* isolated slab with 6 metal-atom layers built from bulk P21/c ZrO2 in the (001) orientation, each face with 2 O exchanged for NH per 27 Å²: r2SCAN+rVV10 (remark: not checked against measurements) surface energy γ (mean of both faces, relative to the crystal and free NH3 and H2O at 0 K) 3.08 J/m², formation energy relative to bulk monoclinic P21/c and gas-phase NH3 and H2O at 0 K 859.9 meV per cation, ΔE_rxn of the bare slab with NH3, evolving H2O, per O exchanged for NH (negative if exothermic) 1.050 eV
* a free-standing (111) film of 5 cation layers cut from monoclinic (P21/c) HfO2, with 1 × (O replaced by 2 F) on each face per 49 Å² cell: PBEsol on r2SCAN+rVV10 geometries (remark: not checked against measurements) surface energy γ (mean of both faces, relative to the crystal and free HF and H2O at 0 K) 0.68 J/m², formation energy relative to bulk monoclinic P21/c and gas-phase HF and H2O at 0 K 205.1 meV per cation, energy of the exchange reaction between the bare film and HF, evolving H2O, per O replaced by 2 F (negative if exothermic) -2.199 eV, absolute difference in E_vac between the top and bottom surfaces 0.00 eV